{"formula": "interstitial H in amorphous In-Ga-Zn oxide (In:Ga:Zn = 3:1:1)", "case": "168-atom sample no. 2", "xc": "HISS + transition-state theory with r2SCAN prefactors", "remark": "a learned potential made the glass; the activation energy is too high, to judge by measurements", "log10 D0 (cm²/s), q = +1, 100–400 °C": -1.1}